the Boltzmann equation for a metal (on r2SCAN's electron-phonon coupling, with PBEsol's spin-orbit correction) predicts that C3 Ga2 Ta5 (space group R-3m) has a conduction-electron mean free path at room temperature calculated with r2SCAN plus any correction for spin-orbit interaction of 9.4 nm, an intrinsic (phonon-limited) resistivity ρ at room temperature of 35.51 uOhm cm, a ρ(300 K) for 8 nm × 8 nm wire (r2SCAN, SOC-corrected where applicable) of 45.0 uOhm cm, an electron Drude lifetime τ<sub>D</sub> at room temperature from r2SCAN, with spin–orbit correction if any of 14.9 fs, a r2SCAN electrical resistivity anisotropy ratio (max/min, including any SOC correction) of 6.47 and a ρ<sub>ph</sub>(300 K) along the best-conducting direction (r2SCAN, SOC-corrected where applicable) of 25.50 uOhm cm.
the Boltzmann equation for a metal (on r2SCAN's electron-phonon coupling, with PBEsol's spin-orbit correction) gives L12 HfRh<sub>3</sub> a conduction-electron mean free path at room temperature calculated with r2SCAN plus any correction for spin-orbit interaction of 7.6 nm, a phonon-limited electrical resistivity at room temperature (r2SCAN, including any spin-orbit correction) of 11.94 uOhm cm, a ρ(300 K) for 8 nm × 8 nm wire (r2SCAN, SOC-corrected where applicable) of 20.4 uOhm cm, a Drude scattering time τ at room temperature of 11.3 fs, a r2SCAN electrical resistivity anisotropy ratio (max/min, including any SOC correction) of 1.00 and a ρ<sub>ph</sub>(300 K) along the best-conducting direction (r2SCAN, SOC-corrected where applicable) of 11.94 uOhm cm.
phonons alone in r2SCAN, at 300 K predicts that N3 Sc4 (space group R-3m) has a conduction-electron mean free path at room temperature calculated with r2SCAN plus any correction for spin-orbit interaction of 12.0 nm and a phonon-limited electrical resistivity at room temperature (r2SCAN, including any spin-orbit correction) of 23.16 uOhm cm.
the Boltzmann equation for a metal (on r2SCAN's electron-phonon coupling, with PBEsol's spin-orbit correction) gives Rh1 Sb1 (space group Pnma) a conduction-electron mean free path at room temperature calculated with r2SCAN plus any correction for spin-orbit interaction of 7.4 nm, a phonon-limited electrical resistivity at room temperature (r2SCAN, including any spin-orbit correction) of 34.80 uOhm cm, a ρ(300 K) for 8 nm × 8 nm wire (r2SCAN, SOC-corrected where applicable) of 51.5 uOhm cm, an electron Drude lifetime τ<sub>D</sub> at room temperature from r2SCAN, with spin–orbit correction if any of 11.9 fs, a r2SCAN electrical resistivity anisotropy ratio (max/min, including any SOC correction) of 1.52 and a ρ<sub>ph</sub>(300 K) along the best-conducting direction (r2SCAN, SOC-corrected where applicable) of 28.89 uOhm cm.